Pd$_2$AlTe(001) surface (#129) / the study of adsorption in BEEF-vdW (on RPBE's structures) / BEEF-vdW ensemble uncertainty in the F adsorption energy 0.27 eV